Calculated properties

B1 magnesium oxide, Al–B complex (Al_Mg–B_Mg), charge +2, atom: Al with 6 O at 1.92 to 2.05 Å, part of the defect
functional: PBEsol ΔSCF on r2SCAN geometries
remark: such values missed their lab check, which had only other elements
Al 2p core-level shift with respect to Al_Mg in the +1 charge state: 0.07 eV

rutile GeO2 in P42/mnm, Al on Ge's site next to Sb on Ge's site, charge 0, atom: Al with 6 O at 1.85 to 1.92 Å, part of the defect
functional: PBEsol ΔSCF on r2SCAN geometries
remark: such values missed their lab check, which had only other elements
Al 2p core-level shift with respect to Al_Ge in the -1 charge state: 0.38 eV

bilayer of a-Al2O3 on top of a-InGaZnO4, Al atom (bonded to 4 O at 1.74 to 2.15 Å and 1 S at 2.35 Å; bonded to the added S; 3.3 Å into the amorphous Al2O3 from the interface) at an O vacancy with added S (charge +2; 5.6 Å into the amorphous Al2O3 from the interface) in a stack
functional: PBEsol ΔSCF on HSE06 geometries
remark: atoms' shifts narrowly missed their lab check; one small model of the interface; includes a wider rearrangement of the stack; the frozen core made Al's shifts 12% off in test molecules
Al 2p core-level shift relative to the same atom in the defect-free structure: 0.62 eV
Al 2p binding-energy shift excluding final-state screening, vs. the same atom with no defect: 0.91 eV
Al 2p chemical shift due to final-state effects, relative to the same atom in the defect-free system: -0.29 eV

sapphire (alumina), Hf–H complex (Hf_Al–H_i), charge -2, atom: Al with 3 O at 1.79 to 1.84 Å, 2.1 Å from the defect
functional: HSE06 ΔSCF on r2SCAN geometries
remark: such values missed their lab check, which had only other elements
Al 2p core-level shift relative to the perfect crystal: -2.58 eV

Al2O3 on GaN(0001), Al atom (bonded to 1 H at 1.61 Å and 3 O at 1.71 to 1.80 Å; bonded to the added H; 4.3 Å into the amorphous Al2O3 from the interface at the Ga face (0001) of GaN) at interstitial H (charge -1; 3.3 Å into the amorphous Al2O3 from the interface at the Ga face (0001) of GaN) in a stack
functional: r2SCAN ΔSCF on HSE06 geometries
remark: atoms' shifts narrowly missed their lab check; one small model of the interface; the glass has partly ordered; includes a wider rearrangement of the stack; the frozen core made Al's shifts 12% off in test molecules
Al 2p BE shift (reference: mean peak position inside the amorphous Al2O3, defect absent): -0.19 eV

Al2O3 on cation-terminated In0.5Ga0.5As(001), Al atom (bonded to 3 O at 1.70 to 1.80 Å and 1 In at 2.79 Å; 1.9 Å from the defect's centre; 2.6 Å into the amorphous Al2O3 from the interface) at an O vacancy (charge 0; 0.8 Å into the amorphous Al2O3 from the interface) in a stack
functional: PBEsol ΔSCF on HSE06 geometries
remark: atoms' shifts narrowly missed their lab check; one small model of the interface; the alloy is an ordered stand-in; atoms move off their sites; the frozen core made Al's shifts 12% off in test molecules
Al 2p BE shift (reference: mean peak position inside the amorphous Al2O3, defect absent): -0.68 eV
ΔE_init(Al 2p) relative to the mean binding energy inside defect-free a-Al2O3: 0.24 eV
final-state contribution to the Al 2p core-level shift relative to the mean line inside defect-free amorphous Al2O3: -0.92 eV

A-lanthanum oxide, Al–H complex (Al_La–H_i), charge +1, atom: Al with 4 O at 1.79 to 1.80 Å, part of the defect
functional: r2SCAN ΔSCF
remark: such values missed their lab check, which had only other elements
Al 2p core-level shift with respect to Al_La in the 0 charge state: 0.01 eV
initial-state contribution to the Al 2p core-level shift relative to substitutional Al on the La site in charge state 0: 0.01 eV
core-hole screening contribution to the Al 2p binding-energy shift with respect to substitutional Al_La with charge 0: 0.00 eV

bilayer of a-Al2O3 on top of a-In3GaZn2O8, Al atom (bonded to 4 O at 1.72 to 1.85 Å; 2.2 Å from the defect's centre; 2.2 Å into the amorphous Al2O3 from the interface) at an O vacancy (charge +2; 2.1 Å into the amorphous Al2O3 from the interface) in a stack
functional: r2SCAN ΔSCF on HSE06 geometries
remark: atoms' shifts narrowly missed their lab check; one small model of the interface; includes a wider rearrangement of the stack; atoms move off their sites; the frozen core made Al's shifts 12% off in test molecules
Al 2p core-level shift relative to the same atom in the defect-free structure: 1.47 eV

β-gallium oxide in C2/m, monoclinic, Al–Zn complex (Al_Ga–Zn_Ga), charge -1, on the Ga site with 6 O at 1.94 to 2.07 Å, atom: Al with 6 O at 1.84 to 2.03 Å, part of the defect
functional: r2SCAN ΔSCF
remark: such values missed their lab check, which had only other elements
Al 2p core-level shift with respect to Al_Ga in the 0 charge state: -0.54 eV
initial-state contribution to the Al 2p core-level shift relative to substitutional Al on the Ga site in charge state 0: -0.54 eV
core-hole screening contribution to the Al 2p binding-energy shift with respect to substitutional Al_Ga with charge 0: 0.00 eV

Al2O3/Si(001), Al atom (bonded to 4 O at 1.77 to 1.87 Å and 1 P at 2.64 Å; bonded to the added P; 1.5 Å into the amorphous Al2O3 from the interface) at a Si dangling bond (backed by two Si and one O) with P in place of the Si (charge -2; 0.5 Å into the Si from the interface) in a stack
functional: r2SCAN ΔSCF on HSE06 geometries
remark: atoms' shifts narrowly missed their lab check; one small model of the interface; includes a wider rearrangement of the stack; the defect has rebonded away from its first site; the frozen core made Al's shifts 12% off in test molecules
Al 2p core-level shift relative to the same atom in the defect-free structure: -1.21 eV

amorphous Al2O3 capacitor with W(110) electrodes and 6.2 excess O atoms per nm², Al atom (bonded to 6 O at 1.76 to 2.17 Å; bonded to the added O; 3.6 Å into the amorphous Al2O3 from the electrode's outer plane) at interstitial O (1.4 Å outside the electrode's outer plane) in a stack
functional: r2SCAN ΔSCF
remark: atoms' shifts narrowly missed their lab check; one small model of the interface; the stack has a lower, rebuilt form; the frozen core made Al's shifts 12% off in test molecules
Al 2p core-level shift relative to the same atom in the defect-free structure: -0.15 eV

wurtzite aluminum nitride, Be substituting for Al (Be_Al), charge -1, atom: Al with 4 N at 1.86 to 1.93 Å, 3.0 Å from the defect
functional: PBEsol ΔSCF on r2SCAN geometries
remark: such values missed their lab check, which had only other elements
Al 2p core-level shift relative to the perfect crystal: -0.57 eV

rhombohedral LaAlO3 in R-3c, N on O's site next to a vacancy of La, charge +2, atom: Al with 5 O at 1.77 to 1.89 Å, 2.1 Å from the defect
functional: r2SCAN ΔSCF
remark: such values missed their lab check, which had only other elements
Al 2p core-level shift relative to the perfect crystal: 0.30 eV
initial-state term of ΔE_B(Al 2p) (defective minus perfect crystal): 0.31 eV
ΔE_B(Al 2p) due to final-state effects (vs. the pristine host): -0.01 eV

monoclinic zirconia, Al–Y complex (Al_Zr–Y_Zr), charge -2, atom: Al with 6 O at 1.87 to 2.11 Å, part of the defect
functional: r2SCAN ΔSCF
remark: such values missed their lab check, which had only other elements
Al 2p core-level shift with respect to Al_Zr in the -1 charge state: -0.33 eV
initial-state contribution to the Al 2p core-level shift relative to substitutional Al on the Zr site in charge state -1: -0.35 eV
core-hole screening contribution to the Al 2p binding-energy shift with respect to substitutional Al_Zr with charge -1: 0.02 eV

coherently strained Al0.25Ga0.75N on GaN(0001), Al atom (bonded to 4 N at 1.85 to 2.13 Å; 2.0 Å from the defect's centre; 3.3 Å into the Al0.25Ga0.75N from the interface at the Ga face (0001) of GaN) at interstitial H (charge +1; 5.3 Å into the Al0.25Ga0.75N from the interface at the Ga face (0001) of GaN) in a stack
functional: PBEsol ΔSCF on HSE06 geometries
remark: atoms' shifts narrowly missed their lab check; one small model of the interface; the alloy is an ordered stand-in; the frozen core made Al's shifts 12% off in test molecules
Al 2p core-level shift (CLS) from the mean binding energy inside the Al0.25Ga0.75N in the absence of the defect: 0.90 eV
initial-state Al 2p CLS vs. the mean line of the defect-free Al0.25Ga0.75N interior: 0.97 eV
contribution of final-state effects to the aluminum 2p XPS peak shift from the mean position inside the Al0.25Ga0.75N without the defect: -0.07 eV

amorphous Al2O3 on the (-201) surface of β-Ga2O3, Al atom (bonded to 4 O at 1.78 to 1.91 Å and 1 Al at 2.75 Å; 1.8 Å from the defect's centre; 4.0 Å into the amorphous Al2O3 from the interface) at an O vacancy (charge 0; 2.6 Å into the amorphous Al2O3 from the interface) in a stack
functional: r2SCAN ΔSCF on HSE06 geometries
remark: atoms' shifts narrowly missed their lab check; one small model of the interface; the glass has partly ordered; the frozen core made Al's shifts 12% off in test molecules
Al 2p BE shift (reference: mean peak position inside the amorphous Al2O3, defect absent): -0.58 eV